Computed values

At the PBE0-D3(BJ)/SMD//B3LYP-D4 with no outer waters level, the aqueous equilibrium [Ni(H2O)6]²⁺ + C5H10NO2S⁻ ⇌ [Ni(C5H10NO2S)(H2O)3]⁺ + 3 H2O (ligand, in any protonation state: L-methioninate) (remark: the same calculation in ωB97M-V/SMD missed its lab check; the method's mean absolute error on like measurements is 8.8 log units) shows a log10 K_assoc at T = 25 °C of 19.7.

At the r2SCAN-D4/SMD//B3LYP-D4 with no outer waters level, the reaction [Co(HO2)(H2O)5]⁺ + HO2⁻ ⇌ [Co(HO2)2(H2O)3] + 2 H2O in aqueous solution (ligand, in any protonation state: peroxide) (remark: the same calculation in ωB97M-V/SMD missed its lab check; the method's mean absolute error on like measurements is 8.8 log units) shows a log10 K_assoc at T = 25 °C of 13.6.

According to DLPNO-CCSD(T)/CBS//B3LYP-D4 plus ωB97M-V/SMD solvation with no outer waters, [Ga(H2O)6]³⁺ + C6H5O⁻ ⇌ [Ga(C6H5O)(H2O)5]²⁺ + H2O in water (ligand, in any protonation state: phenolate) (remark: the same calculation in ωB97M-V/SMD missed its lab check; the method's mean absolute error on like measurements is 9.5 log units) has a log10 K_assoc at T = 25 °C of 18.0.

At the ωB97M-V/SMD//B3LYP-D4 with no outer waters level, [Pb(H2O)6]²⁺ + C2O4²⁻ = [Pb(C2O4)(H2O)2] + 4 H2O (aqueous) (ligand, in any protonation state: oxalate) (remark: this method missed its lab check; the method's mean absolute error on like measurements is 8.1 log units) shows a log10 K_assoc at T = 25 °C of 16.0 and a standard-state reaction Gibbs free energy (25 °C) of -91.4 kJ mol⁻¹.

According to PBE0-D3(BJ)/SMD//B3LYP-D4 with no outer waters, the aqueous equilibrium [Ga(C2H4NO2)(H2O)4]²⁺ + C2H4NO2⁻ ⇌ [Ga(C2H4NO2)2(H2O)2]⁺ + 2 H2O (ligand, in any protonation state: glycinate) (remark: the same calculation in ωB97M-V/SMD missed its lab check; the method's mean absolute error on like measurements is 8.8 log units) has a log10 K_assoc at T = 25 °C of 20.5.

According to PBE0-D3(BJ)/SMD//B3LYP-D4 with 12 explicit outer waters, the aqueous complexation reaction Ni(NO3)(H2O)5⁺ + NO3⁻ = Ni(NO3)2(H2O)4⁰ + H2O (ligand, in any protonation state: nitrate) (remark: the same calculation in ωB97M-V/SMD missed its lab check; the method's mean absolute error on like measurements is 2.2 log units) has a log10 K_assoc at T = 25 °C of 1.8.

According to PBE0-D3(BJ)/SMD//B3LYP-D4 with 12 explicit outer waters, [Fe(H2O)6]³⁺ + C2H3O2⁻ ⇌ [Fe(C2H3O2)(H2O)5]²⁺ + H2O in water (ligand, in any protonation state: acetate) (remark: the same calculation in ωB97M-V/SMD missed its lab check; the method's mean absolute error on like measurements is 2.2 log units) has a log10 K_assoc at T = 25 °C of 4.0.

At the ωB97M-V/SMD//B3LYP-D4 with no outer waters level, the aqueous equilibrium [Ni(H2O)6]²⁺ + HS⁻ ⇌ [Ni(HS)(H2O)5]⁺ + H2O (ligand, in any protonation state: sulfide) (remark: this method missed its lab check; the method's mean absolute error on like measurements is 8.1 log units) shows a log10 K_assoc at T = 25 °C of 10.6 and a standard-state reaction Gibbs free energy (25 °C) of -60.4 kJ mol⁻¹.

At the LC-ωPBE-D3(BJ)/SMD//B3LYP-D4 with no outer waters level, the solution-phase equilibrium C2H3N4⁻ + [Co(H2O)6]²⁺ ⇌ [Co(C2H3N4)(H2O)5]⁺ + H2O (solvent: water) (ligand, in any protonation state: 3-amino-1,2,4-triazole) (remark: the same calculation in ωB97M-V/SMD missed its lab check; the method's mean absolute error on like measurements is 8.8 log units) shows a log10 K_assoc at T = 25 °C of 11.2.

At the ωB97M-V/C-PCM//B3LYP-D4 with no outer waters level, the aqueous equilibrium [Co(H2O)6]²⁺ + C6H5N3 ⇌ [Co(C6H5N3)(H2O)5]²⁺ + H2O (ligand, in any protonation state: benzotriazole) (remark: the same calculation in ωB97M-V/SMD missed its lab check) shows a log10 K_assoc at T = 25 °C of 0.9.

At the r2SCAN-D4/SMD//B3LYP-D4 with 12 explicit outer waters level, the aqueous complexation reaction [Mo(H2O)6]3+ + NH2OH = [Mo(NH2OH)(H2O)5]3+ + H2O (ligand, in any protonation state: hydroxylamine) (remark: the same calculation in ωB97M-V/SMD missed its lab check; the method's mean absolute error on like measurements is 1.9 log units) shows a log10 K_assoc at T = 25 °C of 4.9.

At the r2SCAN-D4/SMD//B3LYP-D4 with no outer waters level, the reaction of [Pt(NH3)(H2O)3]²⁺ with NH3 in water to give [Pt(NH3)2(H2O)2]²⁺ and H2O (remark: the same calculation in ωB97M-V/SMD missed its lab check; the method's mean absolute error on like measurements is 8.8 log units) shows a log10 K_assoc at T = 25 °C of 16.2.

According to ωB97M-V/SMD//B3LYP-D4 with no outer waters, the aqueous equilibrium [FeCl4]⁻ + Cl⁻ + H2O ⇌ [FeCl5(H2O)]²⁻ (remark: this method missed its lab check; the method's mean absolute error on like measurements is 8.1 log units) has a log10 K_assoc at T = 25 °C of -5.5 and a standard-state reaction Gibbs free energy (25 °C) of 31.2 kJ mol⁻¹.

At the PBE0-D3(BJ)/SMD//B3LYP-D4 with no outer waters level, the aqueous equilibrium [LaF5]²⁻ + F⁻ ⇌ [LaF6]³⁻ (remark: the same calculation in ωB97M-V/SMD missed its lab check; the method's mean absolute error on like measurements is 8.8 log units) shows a log10 K_assoc at T = 25 °C of 4.0.

According to ωB97M-V/SMD//B3LYP-D4 with no outer waters, the reaction of [Mn(H2O)6]²⁺ with C3H4N2 in water to give [Mn(C3H4N2)(H2O)5]²⁺ and H2O (ligand, in any protonation state: imidazole) (remark: this method missed its lab check; the method's mean absolute error on like measurements is 8.1 log units) has a log10 K_assoc at T = 25 °C of 1.9 and a standard-state reaction Gibbs free energy (25 °C) of -10.9 kJ mol⁻¹.

At the LC-ωPBE-D3(BJ)/SMD//B3LYP-D4 with no outer waters level, the reaction of [Pt(H2O)4]²⁺ with C2H3N3 in water to give [Pt(C2H3N3)(H2O)3]²⁺ and H2O (ligand, in any protonation state: 1,2,4-triazole) (remark: the same calculation in ωB97M-V/SMD missed its lab check; the method's mean absolute error on like measurements is 8.8 log units) shows a log10 K_assoc at T = 25 °C of 13.5.